Relaxed structures from a DFT study of an As vacancy near the interface of Al2O3 on As-terminated GaAs(001)

They can include metastable forms and reference structures, such as a clean host or a free molecule. Learned potentials proposed many of the starting structures, and made any amorphous part.

A periodic cell (Al56As55Ga48H4O78, charge +1), relaxed in r2SCAN:
241
Lattice="11.3358 0 0 0 11.3358 0 -0.0883 -0.3394 31.3893" pbc="T T T"
As 9.581 3.415 0.186
As 3.632 3.51 0.288
As 1.148 6.53 0.317
As 7.525 7.278 0.343
As 0.87 0.388 0.407
H 0.081 5.475 0.553
As 10.322 10.009 0.568
As 4.857 10.134 0.746
As 6.566 0.571 0.936
Ga 8.554 5.279 1.472
Ga 11.184 2.484 1.703
Ga 2.721 5.254 1.727
Ga 5.381 2.661 1.773
Ga 0.046 8.051 1.852
Ga 5.895 8.159 1.903
Ga 2.766 10.998 1.906
Ga 8.579 10.921 2.101
As 7.072 3.94 3.054
As 4.249 6.716 3.089
As 1.341 3.829 3.198
As 9.852 6.659 3.168
As 4.137 1.141 3.311
As 9.945 1.12 3.346
As 1.455 9.467 3.283
As 7.151 9.515 3.476
Ga 5.66 5.304 4.535
Ga 8.423 2.542 4.615
Ga 11.285 5.262 4.6
Ga 2.883 8.047 4.649
Ga 2.73 2.511 4.719
Ga 8.559 8.026 4.746
Ga 0.021 10.938 4.673
Ga 5.618 11.013 4.691
As 4.244 3.919 6.033
As 1.411 6.657 6.035
As 1.396 1.018 6.118
As 7.071 1.084 6.065
As 9.882 3.876 6.075
As 7.052 6.652 6.077
As 4.237 9.53 6.075
As 9.961 9.511 6.092
Ga 11.287 2.418 7.499
Ga 5.639 2.49 7.457
Ga 2.825 5.285 7.478
Ga 8.489 5.277 7.495
Ga 0.046 8.097 7.482
Ga 5.68 8.127 7.473
Ga 2.824 10.937 7.513
Ga 8.508 10.957 7.452
As 4.263 1.044 8.884
As 9.92 0.963 8.947
As 1.396 3.849 8.881
As 7.079 3.86 8.898
As 4.235 6.734 8.883
As 9.924 6.705 8.886
As 1.418 9.508 8.934
As 7.118 9.538 8.891
Ga 2.814 2.431 10.289
Ga 8.478 2.408 10.286
Ga 0.016 5.304 10.288
Ga 5.657 5.309 10.251
Ga 8.57 8.152 10.32
Ga 5.714 10.983 10.283
Ga 2.844 8.125 10.351
Ga -0.028 10.824 10.414
As 4.28 3.881 11.642
As 1.403 0.996 11.705
As 9.909 3.857 11.69
As 1.442 6.66 11.73
As 7.068 6.771 11.7
As 4.299 9.586 11.696
As 7.142 1 11.767
As 9.968 9.334 11.943
Ga 8.199 5.04 12.912
Ga -0.015 2.421 13.093
Ga 5.681 2.495 13.051
Ga 2.88 5.239 13.095
Ga 5.663 8.18 13.147
Ga 2.871 10.967 13.119
Ga 8.567 10.907 13.213
Ga 0.037 7.709 13.472
As 1.372 3.86 14.436
As 1.462 9.462 14.444
As 4.194 1.244 14.463
As 4.223 6.817 14.502
As 9.973 1.038 14.588
As 6.988 9.639 14.641
As 6.97 3.908 14.651
Ga 0.18 5.793 15.424
Ga 5.603 -0.068 15.91
Ga 8.514 2.461 15.94
Ga 0.155 10.92 15.88
Ga 2.761 2.573 16.013
Ga 5.364 5.322 16
Ga 2.76 8.113 16.039
Ga 8.21 8.617 16.467
As 9.905 4.291 16.831
As 10.43 9.084 17.066
As 3.737 10.226 17.169
As 1.871 0.61 17.381
As 1.798 6.216 17.368
As 7.095 1.14 17.479
As 3.62 4.427 17.459
As 6.898 6.792 17.533
H 10.969 3.583 17.643
H 6.078 2.264 17.688
Al 8.623 5.389 18.577
Al 10.136 9.83 19.314
Al 4.296 10.322 19.515
O 9.678 6.203 19.691
Al 6.372 7.481 19.786
O 8.534 10.278 19.811
O 8.254 4.289 20.01
O 5.403 0.344 20.07
O 10.937 8.354 20.086
O 5.083 8.792 20.068
O 2.753 2.045 20.221
O 2.273 7.602 20.212
O 2.648 10.389 20.194
O 0.142 10.691 20.25
Al 7.353 0.094 20.317
Al 1.514 0.62 20.348
O 5.49 3.307 20.398
Al 1.245 9.149 20.391
Al 4.472 1.836 20.543
O 0.258 2.004 20.538
O 0.321 4.662 20.523
O 5.135 6.315 20.497
O 8.254 1.616 20.578
Al 1.516 5.986 20.559
O 2.82 4.744 20.744
Al 3.942 7.614 20.744
Al 7.258 3.096 20.777
O 7.727 7.858 20.843
Al 1.535 3.325 20.886
Al 9.88 4.803 20.891
Al 9.592 7.492 20.941
Al 4.562 4.739 21.116
Al 10.001 1.683 21.263
O 9.69 3.304 22.036
O 9.669 6.081 22.147
Al 7.831 9.126 22.128
O 7.282 10.837 22.091
O 1.794 0.66 22.225
O 9.584 8.921 22.197
O 1.093 9.14 22.171
O 4.417 1.723 22.312
O 10.175 0.395 22.435
O 1.294 6.397 22.369
Al 10.928 10.115 22.401
O 3.738 7.735 22.478
O 7.011 2.972 22.563
O 1.467 3.471 22.816
O 4.806 4.542 22.841
O 4.202 10.281 22.937
Al 3.416 0.409 22.981
Al 2.022 7.907 22.995
O 6.615 8.491 23.292
Al 4.871 8.809 23.349
Al 5.44 2.661 23.414
Al 8.571 3.093 23.399
Al 1.36 1.823 23.508
Al 1.293 5.105 23.581
Al 7.505 0.236 23.729
Al 9.5 5.971 23.872
O 8.647 1.547 24.162
O 11.17 10.319 24.194
O 6.015 0.956 24.331
O 8.488 4.531 24.376
Al 10.043 0.406 24.513
O 2.741 1.15 24.46
O -0.024 1.764 24.529
O 11.095 5.432 24.548
O 2.704 5.632 24.544
O 8.735 7.414 24.474
O 8.62 10.404 24.544
Al 4.556 5.064 24.588
O 2.005 8.459 24.666
O 4.958 3.336 24.941
Al 6.65 7.662 24.94
O 4.851 8.223 25.011
O 6.263 5.926 25.066
Al 9.08 8.894 25.381
Al 0.742 9.505 25.403
Al 7.507 4.894 25.865
Al 3.407 9.027 25.851
O 4.234 10.607 25.912
Al 5.595 0.382 25.97
Al 2.846 0.555 26.151
Al -0.02 1.994 26.295
Al 10.815 5.095 26.338
O 7.543 8.511 26.32
O 10.694 8.768 26.317
Al 2.657 6.046 26.35
O 1.914 10.327 26.371
O 10.301 0.528 26.471
O 4.071 5.035 26.453
O 9.02 5.626 26.645
Al 4.709 3.4 26.724
O 10.607 3.466 26.734
O 4.437 1.523 26.815
O 1.676 1.841 26.81
O 6.966 0.066 26.91
O 6.538 3.847 26.978
O 1.056 5.639 26.966
O 3.095 7.681 26.983
Al 7.707 8.369 28.051
Al 11.096 8.705 28.135
Al 10.305 0.364 28.252
O 3.756 3.156 28.41
Al 8.852 5.599 28.43
O 7.433 6.698 28.531
Al 6.913 0.135 28.629
Al 1.653 2.348 28.553
Al 4.413 1.395 28.733
O 11.134 1.837 28.747
O 0.997 7.617 28.716
O 9.395 8.614 28.653
O 0.177 10.379 28.656
Al 6.791 3.556 28.752
Al 2.928 7.694 28.78
O 8.467 3.97 28.924
O 10.521 5.443 28.888
Al 1.004 5.728 28.912
O 5.109 -0.251 28.975
O 6.209 1.913 28.988
O 8.782 0.032 29.092
O 2.625 0.9 29.067
O 2.874 5.887 29.077
O 1.069 3.885 29.199
O 7.096 9.538 29.248
O 4.831 7.775 29.297
Al 10.537 3.555 29.354
O 5.635 4.846 29.409
O 2.922 9.422 29.383
Al 3.871 4.477 29.635
Al 1.735 10.748 29.568
Al 4.745 9.537 29.738
Al 6.092 6.545 29.765
Al 8.795 9.769 29.965
H 6.852 0.398 30.868

A periodic cell (Al56As55Ga48H4O78, charge -1), relaxed in r2SCAN:
241
Lattice="11.3358 0 0 0 11.3358 0 -0.0883 -0.3394 31.3893" pbc="T T T"
As 9.574 3.428 0.199
As 3.633 3.539 0.276
As 1.144 6.551 0.318
As 7.51 7.288 0.346
As 0.858 0.393 0.403
H 0.075 5.492 0.525
As 10.303 10.014 0.562
As 4.839 10.139 0.74
As 6.547 0.578 0.94
Ga 8.532 5.287 1.494
Ga 11.163 2.487 1.731
Ga 2.702 5.259 1.738
Ga 5.358 2.669 1.786
Ga 0.022 8.049 1.866
Ga 5.87 8.16 1.909
Ga 2.742 10.998 1.915
Ga 8.556 10.92 2.109
As 7.048 3.945 3.068
As 4.225 6.718 3.105
As 1.322 3.832 3.213
As 9.823 6.662 3.186
As 4.111 1.143 3.318
As 1.427 9.467 3.292
As 9.919 1.116 3.361
As 7.123 9.515 3.485
Ga 8.396 2.543 4.643
Ga 5.632 5.303 4.567
Ga 11.257 5.26 4.629
Ga 2.703 2.504 4.749
Ga 2.845 8.042 4.675
Ga -0.013 10.926 4.702
Ga 5.587 11.009 4.717
Ga 8.517 8.023 4.781
As 1.364 1.005 6.139
As 7.038 1.085 6.082
As 4.217 3.915 6.058
As 9.85 3.877 6.099
As 1.374 6.653 6.062
As 7.007 6.652 6.116
As 4.195 9.525 6.094
As 9.924 9.502 6.121
Ga 11.253 2.405 7.532
Ga 5.613 2.487 7.503
Ga 2.792 5.278 7.518
Ga 8.457 5.279 7.545
Ga -0.01 8.072 7.535
Ga 5.609 8.117 7.531
Ga 8.468 10.957 7.49
Ga 2.78 10.916 7.561
As 4.226 1.028 8.912
As 1.38 3.819 8.899
As 7.043 3.86 8.936
As 9.881 6.691 8.949
As 7.061 9.539 8.903
As 9.873 0.974 8.973
As 4.162 6.721 8.952
As 1.36 9.493 8.976
Ga 2.79 2.406 10.347
Ga 11.305 5.214 10.332
Ga 5.641 5.321 10.32
Ga 5.659 10.962 10.335
Ga 8.464 2.437 10.356
Ga 8.479 8.162 10.376
Ga 2.73 8.09 10.452
Ga 11.234 10.819 10.457
As 4.258 3.865 11.684
As 7.063 6.708 11.743
As 4.226 9.559 11.743
As 1.374 0.964 11.753
As 7.095 1.008 11.785
As 9.837 3.882 11.762
As 1.309 6.59 11.835
As 9.936 9.312 11.957
Ga 11.283 2.437 13.092
Ga 5.738 2.564 13.118
Ga 2.836 5.2 13.14
Ga 5.628 8.115 13.124
Ga 8.77 5.649 13.243
Ga 2.785 10.887 13.223
Ga 8.547 10.9 13.182
Ga 11 7.211 13.672
As 1.32 9.26 14.424
As 4.231 1.199 14.466
As 1.398 3.774 14.514
As 4.21 6.749 14.545
As 9.952 1.016 14.586
As 7.133 4.022 14.559
As 6.963 9.597 14.606
Ga 0.322 5.668 15.68
Ga 0.158 10.87 15.827
Ga 5.593 -0.149 15.918
Ga 8.477 2.457 15.917
Ga 5.437 5.2 15.944
Ga 2.824 2.483 16.038
Ga 2.708 8.015 16.068
Ga 8.166 8.595 16.437
As 9.931 4.185 16.921
As 10.342 9.147 17.097
As 3.703 10.158 17.164
As 1.854 0.547 17.384
As 7.107 1.059 17.495
As 3.801 4.253 17.505
As 6.899 6.757 17.509
As 1.987 6.029 17.555
H 6.076 2.156 17.764
H 10.896 3.44 17.823
Al 8.642 5.396 18.569
Al 10.115 9.825 19.351
Al 4.293 10.322 19.488
O 9.727 6.201 19.669
Al 6.399 7.471 19.744
O 8.264 4.328 20.035
O 8.511 10.219 19.973
O 5.381 0.356 20.051
O 10.966 8.353 20.075
O 5.125 8.811 20.066
Al 7.335 0.148 20.243
O 2.756 2.05 20.212
O 2.318 7.652 20.203
O 2.65 10.407 20.196
Al 1.52 0.626 20.319
Al 1.566 5.978 20.344
O 0.117 10.693 20.315
O 5.518 3.308 20.399
Al 1.266 9.155 20.389
O 8.282 1.641 20.546
Al 4.476 1.853 20.516
O 0.269 2.007 20.53
O 0.349 4.654 20.499
O 5.156 6.321 20.473
O 2.85 4.732 20.716
Al 3.98 7.628 20.725
Al 7.28 3.116 20.772
O 7.761 7.823 20.799
Al 1.555 3.335 20.869
Al 9.917 4.808 20.868
Al 9.624 7.481 20.928
Al 4.584 4.746 21.085
Al 10.015 1.697 21.253
Al 7.868 9.229 21.943
O 9.716 3.315 22.031
O 9.701 6.083 22.128
O 7.255 10.923 22.067
O 1.802 0.67 22.215
O 9.604 8.937 22.173
O 1.118 9.15 22.167
O 4.428 1.743 22.294
O 1.34 6.403 22.289
O 10.169 0.416 22.439
Al 10.954 10.14 22.35
O 3.789 7.75 22.459
O 7.034 2.986 22.558
O 1.49 3.482 22.796
O 4.831 4.557 22.817
Al 2.059 7.898 22.942
Al 3.427 0.43 22.959
O 4.202 10.3 22.956
O 6.678 8.55 23.206
Al 4.932 8.839 23.293
Al 5.455 2.68 23.393
Al 8.594 3.113 23.389
Al 1.381 1.843 23.485
Al 1.322 5.137 23.507
Al 7.514 0.263 23.706
Al 9.528 5.991 23.843
O 8.658 1.576 24.165
O 11.178 10.323 24.163
O 6.027 0.983 24.326
O 2.762 1.177 24.445
O 8.52 4.555 24.363
Al 10.054 0.419 24.467
O -0.004 1.768 24.5
O 11.129 5.466 24.511
O 2.724 5.649 24.507
O 8.751 7.425 24.456
O 8.637 10.444 24.533
Al 4.583 5.091 24.555
O 2.042 8.455 24.627
O 4.983 3.365 24.923
Al 6.723 7.695 24.855
O 6.296 5.958 25.027
O 4.916 8.26 24.961
Al 9.115 8.927 25.333
Al 0.775 9.506 25.347
Al 7.531 4.93 25.842
Al 3.452 9.037 25.792
O 4.255 10.625 25.92
Al 5.611 0.407 25.959
Al 2.86 0.567 26.13
Al -0.003 2.006 26.256
Al 10.846 5.113 26.289
Al 2.67 6.071 26.305
O 7.581 8.541 26.28
O 10.726 8.781 26.279
O 1.927 10.342 26.323
O 4.088 5.066 26.425
O 10.316 0.554 26.461
O 9.054 5.647 26.63
Al 4.728 3.431 26.703
O 10.639 3.487 26.678
O 4.45 1.55 26.801
O 1.684 1.849 26.802
O 6.978 0.096 26.907
O 1.074 5.662 26.945
O 3.125 7.702 26.944
O 6.559 3.886 26.96
Al 7.734 8.402 28.009
Al 11.122 8.741 28.094
Al 10.318 0.4 28.237
O 3.785 3.19 28.392
Al 8.879 5.624 28.413
Al 1.645 2.365 28.542
O 7.462 6.732 28.513
Al 6.927 0.163 28.624
O 9.421 8.649 28.619
O 0.195 10.413 28.635
Al 4.426 1.429 28.718
Al 6.806 3.59 28.734
O 1.016 7.645 28.681
Al 2.947 7.721 28.742
O 11.136 1.874 28.754
O 8.482 4.001 28.915
O 10.539 5.465 28.903
Al 1.021 5.755 28.891
O 5.122 -0.218 28.979
O 6.226 1.946 28.974
O 8.798 0.064 29.083
O 2.634 0.93 29.063
O 2.888 5.919 29.065
O 1.088 3.912 29.192
O 7.12 9.562 29.218
O 4.847 7.808 29.268
Al 10.554 3.588 29.394
O 5.651 4.882 29.388
O 2.931 9.449 29.356
Al 3.887 4.507 29.623
Al 1.744 10.774 29.565
Al 6.112 6.581 29.743
Al 4.746 9.565 29.729
Al 8.814 9.792 29.939
H 6.844 0.401 30.872

A periodic cell (Al56As55Ga48H4O78, charge +3), relaxed in HSE06:
241
Lattice="11.3358 0 0 0 11.3358 0 -0.0883 -0.3394 31.3893" pbc="T T T"
As 9.614 3.46 0.029
As 3.602 3.493 0.279
As 1.092 6.492 0.261
As 7.559 7.348 0.292
As 0.864 0.41 0.378
H 0.036 5.445 0.572
As 10.345 10.043 0.561
As 4.867 10.169 0.739
As 6.569 0.589 0.908
Ga 8.598 5.308 1.351
Ga 11.184 2.543 1.59
Ga 5.396 2.689 1.722
Ga 2.719 5.285 1.668
Ga 0.053 8.084 1.775
Ga 5.915 8.198 1.861
Ga 2.77 11.039 1.86
Ga 8.59 10.96 2.066
As 7.092 3.996 2.958
As 4.254 6.756 3.015
As 1.333 3.869 3.132
As 9.855 6.698 3.085
As 1.46 9.499 3.216
As 4.144 1.183 3.255
As 9.961 1.187 3.267
As 7.16 9.56 3.435
Ga 5.671 5.345 4.441
Ga 8.429 2.601 4.518
Ga 11.288 5.322 4.508
Ga 2.735 2.565 4.64
Ga 2.897 8.097 4.568
Ga 0.031 10.994 4.577
Ga 5.622 11.067 4.616
Ga 8.576 8.061 4.669
As 1.401 1.075 6.038
As 7.073 1.151 5.98
As 4.255 3.973 5.955
As 9.874 3.952 5.982
As 1.421 6.71 5.95
As 7.051 6.702 5.997
As 4.238 9.591 5.997
As 9.971 9.568 6.006
Ga 8.509 11.018 7.333
Ga 11.298 2.517 7.366
Ga 5.647 2.551 7.375
Ga 2.836 5.347 7.379
Ga 8.47 5.322 7.408
Ga 0.068 8.162 7.372
Ga 5.686 8.192 7.366
Ga 2.842 11.011 7.422
As 4.267 1.119 8.821
As 9.902 1.094 8.793
As 1.411 3.915 8.794
As 7.066 3.924 8.846
As 4.256 6.788 8.788
As 9.935 6.762 8.773
As 1.434 9.575 8.839
As 7.104 9.616 8.787
Ga 8.541 8.186 10.147
Ga 2.834 2.528 10.216
Ga 8.479 2.474 10.205
Ga -0.018 5.335 10.164
Ga 5.645 5.377 10.192
Ga 2.895 8.201 10.222
Ga 0 11.025 10.175
Ga 5.72 11.056 10.2
As 1.416 1.077 11.607
As 9.925 3.905 11.632
As 4.253 3.985 11.637
As 1.461 6.686 11.605
As 7.1 6.827 11.62
As 4.321 9.64 11.625
As 9.854 9.633 11.638
As 7.124 1.093 11.704
Ga 0.306 8.457 12.682
Ga 8.197 5.072 12.832
Ga 11.283 2.409 13.018
Ga 5.716 2.608 13.016
Ga 2.924 11.085 13.005
Ga 2.879 5.369 13.121
Ga 5.72 8.248 13.051
Ga 8.52 11.03 13.183
As 4.275 1.261 14.391
As 1.416 3.797 14.357
As 1.49 9.623 14.382
As 4.336 6.86 14.464
As 9.958 1.08 14.573
As 7.062 3.964 14.645
As 7.033 9.64 14.607
Ga 2.905 8.27 15.846
Ga 5.626 -0.084 15.859
Ga 2.841 2.506 15.941
Ga 0.112 10.973 15.892
Ga 8.516 2.462 15.999
Ga 5.507 5.38 16.002
Ga 0.241 4.72 16.213
Ga 8.257 8.601 16.45
As 2.073 6.132 17.029
As 10.493 9.036 17.02
As 3.73 10.258 17.151
As 1.891 0.639 17.34
As 7.028 1.131 17.45
As 3.777 4.354 17.417
As 10.011 3.608 17.534
H 5.998 2.254 17.604
As 7.001 6.751 17.566
H 1.656 6.433 18.439
Al 8.667 5.282 18.662
Al 10.127 9.821 19.289
Al 4.278 10.285 19.548
O 8.521 10.284 19.737
O 9.697 6.157 19.755
Al 6.337 7.426 19.822
O 5.026 8.724 20.036
O 0.205 10.689 20.03
O 5.392 0.297 20.087
O 10.858 8.374 20.127
O 8.166 4.336 20.154
O 2.647 10.335 20.233
O 2.74 2.001 20.266
O 2.18 7.512 20.287
Al 7.358 0.051 20.363
Al 1.495 0.595 20.423
O 5.461 3.261 20.444
Al 1.177 9.147 20.42
O 5.085 6.279 20.524
O 8.224 1.592 20.576
Al 4.457 1.784 20.604
O 0.259 1.982 20.588
O 0.324 4.652 20.65
Al 7.228 3.061 20.839
Al 3.885 7.578 20.77
O 2.808 4.705 20.851
Al 1.507 5.93 20.872
O 7.694 7.836 20.863
Al 1.513 3.275 20.988
Al 9.86 4.771 20.983
Al 9.56 7.455 20.995
Al 4.561 4.696 21.187
Al 9.987 1.64 21.262
O 9.668 3.245 22.063
O 7.29 10.775 22.114
O 9.663 6.052 22.229
O 1.011 9.138 22.203
Al 7.787 9.053 22.193
O 1.758 0.646 22.284
O 9.531 8.853 22.275
O 10.178 0.317 22.366
O 4.397 1.672 22.363
O 3.681 7.734 22.498
O 6.996 2.878 22.608
O 1.252 6.391 22.573
Al 10.832 10.044 22.564
O 1.422 3.438 22.923
O 4.824 4.498 22.892
Al 3.374 0.38 23.038
O 4.158 10.25 22.965
Al 1.985 7.944 23.062
O 6.563 8.444 23.326
Al 8.56 3.029 23.428
Al 4.826 8.786 23.395
Al 5.433 2.591 23.466
Al 1.297 1.78 23.607
Al 7.514 0.184 23.755
Al 1.259 5.055 23.759
Al 9.48 5.907 23.967
O 8.66 1.484 24.187
O 11.145 10.33 24.301
O 6.025 0.9 24.363
O 8.445 4.462 24.394
O 2.701 1.104 24.512
O 8.701 7.371 24.513
Al 4.55 5.01 24.634
O 2.723 5.579 24.619
O 8.616 10.361 24.599
Al 10.007 0.382 24.719
O -0.065 1.753 24.679
O 11.049 5.347 24.693
O 1.984 8.486 24.718
O 4.931 3.278 24.974
Al 6.613 7.619 24.976
O 4.822 8.196 25.046
O 6.23 5.886 25.082
Al 9.051 8.836 25.431
Al 0.725 9.498 25.501
Al 7.456 4.839 25.872
Al 3.395 9.011 25.902
O 4.222 10.585 25.94
Al 5.595 0.344 26.007
Al 2.844 0.533 26.203
O 7.505 8.485 26.342
Al 2.7 6.006 26.417
O 10.67 8.725 26.366
Al -0.031 1.958 26.48
O 4.104 4.993 26.507
Al 10.785 5.1 26.54
O 1.909 10.314 26.452
O 10.258 0.49 26.57
O 8.942 5.58 26.624
O 1.702 1.846 26.844
Al 4.702 3.349 26.753
O 6.971 0.039 26.939
O 4.44 1.487 26.851
O 10.58 3.441 27.003
O 6.515 3.789 26.993
O 1.107 5.587 26.988
O 3.102 7.657 27.017
Al 7.667 8.357 28.068
Al 11.065 8.64 28.191
Al 10.299 0.276 28.346
O 3.724 3.115 28.441
Al 8.792 5.609 28.405
O 7.38 6.685 28.515
Al 1.745 2.346 28.588
O 10.517 5.487 28.647
Al 6.912 0.106 28.656
O 11.196 1.738 28.713
O 1.004 7.587 28.737
O 9.355 8.566 28.685
O 0.167 10.303 28.701
Al 4.426 1.358 28.76
Al 6.777 3.535 28.766
Al 2.926 7.675 28.81
O 8.443 3.986 28.903
Al 1.02 5.708 28.921
O 5.115 -0.278 28.985
O 6.204 1.893 29.014
O 2.65 0.86 29.087
Al 10.533 3.505 29.061
O 2.883 5.864 29.095
O 8.762 -0.03 29.153
O 1.043 3.866 29.156
O 4.812 7.751 29.324
O 7.054 9.506 29.268
O 5.631 4.822 29.436
O 2.927 9.398 29.409
Al 3.873 4.457 29.647
Al 1.74 10.717 29.565
Al 4.754 9.513 29.745
Al 6.072 6.531 29.771
Al 8.741 9.691 30.021
H 6.847 0.428 30.844

A periodic cell (Al56As55Ga48H4O78, charge +2, net moment 1 μB), relaxed in HSE06:
241
Lattice="11.3358 0 0 0 11.3358 0 -0.0883 -0.3394 31.3893" pbc="T T T"
As 9.619 3.459 0.032
As 3.613 3.498 0.276
As 1.097 6.494 0.26
As 7.557 7.333 0.301
As 0.867 0.403 0.377
H 0.039 5.446 0.558
As 10.342 10.039 0.557
As 4.868 10.163 0.743
As 6.569 0.585 0.911
Ga 8.593 5.296 1.366
Ga 11.181 2.538 1.601
Ga 5.394 2.685 1.734
Ga 2.718 5.28 1.675
Ga 0.05 8.076 1.783
Ga 5.913 8.188 1.869
Ga 2.768 11.032 1.87
Ga 8.588 10.954 2.07
As 7.091 3.986 2.977
As 4.251 6.75 3.03
As 1.334 3.863 3.142
As 9.855 6.69 3.1
As 1.456 9.493 3.229
As 4.142 1.177 3.267
As 9.959 1.179 3.277
As 7.158 9.553 3.443
Ga 8.43 2.591 4.543
Ga 5.669 5.34 4.464
Ga 11.29 5.314 4.53
Ga 2.893 8.09 4.589
Ga 0.027 10.988 4.599
Ga 5.622 11.059 4.636
Ga 2.734 2.559 4.66
Ga 8.574 8.056 4.689
As 7.073 1.141 6.005
As 9.875 3.944 6.004
As 4.252 3.968 5.979
As 1.421 6.702 5.976
As 7.049 6.697 6.018
As 4.236 9.583 6.017
As 9.967 9.562 6.03
As 1.397 1.07 6.059
Ga 5.647 2.546 7.404
Ga 11.294 2.508 7.403
Ga 2.838 5.342 7.42
Ga 8.471 5.318 7.437
Ga 0.061 8.152 7.404
Ga 5.68 8.184 7.399
Ga 2.838 11.003 7.448
Ga 8.508 11.01 7.373
As 4.263 1.112 8.842
As 9.898 1.086 8.834
As 1.405 3.911 8.826
As 4.263 6.78 8.833
As 9.927 6.757 8.807
As 7.1 9.604 8.821
As 7.066 3.919 8.872
As 1.432 9.565 8.864
Ga 2.834 2.521 10.249
Ga -0.029 5.329 10.21
Ga 5.666 5.371 10.248
Ga 8.529 8.172 10.201
Ga -0.001 11.006 10.218
Ga 5.712 11.05 10.234
Ga 8.472 2.476 10.253
Ga 2.888 8.193 10.265
As 1.42 1.062 11.633
As 1.455 6.679 11.636
As 7.109 1.088 11.739
As 9.914 3.901 11.672
As 4.255 3.975 11.662
As 7.124 6.801 11.692
As 4.318 9.636 11.662
As 9.851 9.618 11.678
Ga 0.267 8.404 12.764
Ga -0.028 2.421 13.04
Ga 8.283 5.112 12.992
Ga 5.7 2.602 13.064
Ga 5.715 8.233 13.089
Ga 2.92 11.079 13.053
Ga 2.851 5.325 13.151
Ga 8.514 11.028 13.217
As 1.367 3.824 14.411
As 1.474 9.621 14.412
As 4.239 1.282 14.455
As 4.292 6.866 14.477
As 9.934 1.112 14.587
As 7.028 9.636 14.637
As 7.025 3.946 14.703
Ga 11.164 5.144 15.786
Ga 5.61 -0.087 15.895
Ga 2.832 8.231 15.903
Ga 0.089 11.005 15.89
Ga 2.767 2.556 16
Ga 5.441 5.385 16.025
Ga 8.528 2.497 16.083
Ga 8.276 8.565 16.453
As 1.873 6.149 16.938
As 10.499 9.091 17.058
As 3.701 10.247 17.156
As 1.853 0.631 17.378
As 10.119 3.712 17.435
As 3.646 4.444 17.432
As 7.039 1.098 17.499
As 6.997 6.734 17.561
H 6.013 2.217 17.696
H 1.421 6.47 18.339
Al 8.684 5.247 18.619
Al 10.122 9.8 19.334
Al 4.258 10.262 19.53
O 9.678 6.145 19.741
Al 6.359 7.419 19.809
O 8.514 10.248 19.784
O 5.029 8.713 20.036
O 5.361 0.278 20.087
O 8.183 4.308 20.13
O 10.903 8.316 20.082
O 2.603 10.31 20.195
Al 7.344 0.056 20.323
O 2.732 1.98 20.268
O 2.213 7.478 20.266
O 0.117 10.649 20.298
Al 1.486 0.569 20.429
O 5.463 3.242 20.428
Al 1.199 9.084 20.43
O 5.114 6.257 20.517
O 8.239 1.58 20.583
Al 4.45 1.77 20.591
O 0.253 1.96 20.598
O 0.327 4.636 20.631
Al 7.234 3.049 20.819
O 2.818 4.682 20.834
Al 1.519 5.908 20.837
Al 3.909 7.545 20.758
O 7.709 7.826 20.861
Al 1.516 3.263 20.962
Al 9.86 4.768 20.958
Al 9.575 7.446 20.974
Al 4.569 4.68 21.167
Al 9.983 1.648 21.288
O 9.671 3.258 22.066
O 7.284 10.801 22.097
O 9.687 6.053 22.211
O 9.572 8.898 22.204
O 1.058 9.08 22.203
Al 7.821 9.089 22.15
O 1.767 0.616 22.287
O 4.396 1.671 22.353
Al 10.908 10.095 22.442
O 10.167 0.377 22.475
O 1.278 6.361 22.547
O 3.717 7.704 22.49
O 6.995 2.886 22.592
O 1.447 3.429 22.9
O 4.825 4.488 22.878
O 4.159 10.234 22.945
Al 3.393 0.37 23.034
Al 2.022 7.899 23.062
O 6.599 8.463 23.302
Al 5.432 2.599 23.448
Al 8.552 3.042 23.421
Al 4.857 8.78 23.365
Al 1.324 1.779 23.586
Al 7.513 0.199 23.741
Al 1.274 5.039 23.735
Al 9.5 5.912 23.945
O 8.638 1.511 24.206
O 11.18 10.316 24.229
O 6.014 0.898 24.347
O 8.453 4.479 24.38
O 2.722 1.108 24.503
O 8.727 7.381 24.486
Al 10.037 0.389 24.578
O -0.048 1.775 24.635
Al 4.565 5.014 24.618
O 2.733 5.578 24.603
O 8.628 10.369 24.555
O 11.066 5.34 24.677
O 2.011 8.462 24.713
Al 6.646 7.63 24.946
O 4.951 3.285 24.965
O 4.851 8.204 25.024
O 6.245 5.897 25.066
Al 9.078 8.858 25.389
Al 0.741 9.502 25.448
Al 7.468 4.849 25.858
Al 3.414 9.005 25.88
O 4.229 10.583 25.934
Al 5.598 0.345 25.992
Al 2.848 0.529 26.192
O 7.538 8.491 26.317
O 10.691 8.735 26.331
Al -0.03 1.956 26.423
Al 2.71 6.009 26.399
O 1.914 10.311 26.421
O 10.285 0.483 26.512
O 4.115 4.997 26.492
Al 10.798 5.094 26.521
O 8.956 5.582 26.614
Al 4.714 3.353 26.743
O 4.446 1.488 26.839
O 1.699 1.841 26.826
O 6.971 0.035 26.925
O 10.594 3.435 26.983
O 6.529 3.799 26.984
O 1.119 5.585 26.974
O 3.127 7.654 27.006
Al 7.693 8.364 28.044
Al 11.089 8.648 28.152
Al 10.313 0.278 28.287
O 3.749 3.12 28.429
Al 8.806 5.612 28.394
O 7.4 6.696 28.509
Al 6.923 0.104 28.641
Al 1.723 2.332 28.57
O 10.53 5.482 28.639
Al 4.434 1.362 28.747
O 11.196 1.735 28.711
O 1.017 7.587 28.715
O 9.383 8.571 28.66
O 0.18 10.308 28.677
Al 6.789 3.538 28.754
Al 2.938 7.674 28.796
O 8.456 3.987 28.892
Al 1.031 5.705 28.907
O 5.124 -0.275 28.985
O 6.218 1.893 28.999
O 8.783 -0.019 29.116
O 2.653 0.862 29.072
Al 10.537 3.501 29.053
O 1.05 3.862 29.144
O 2.893 5.864 29.089
O 7.086 9.513 29.25
O 4.822 7.758 29.32
O 5.646 4.829 29.426
O 2.929 9.399 29.399
Al 3.887 4.457 29.639
Al 1.741 10.72 29.558
Al 4.749 9.519 29.746
Al 6.087 6.539 29.764
Al 8.776 9.709 29.986
H 6.849 0.42 30.845
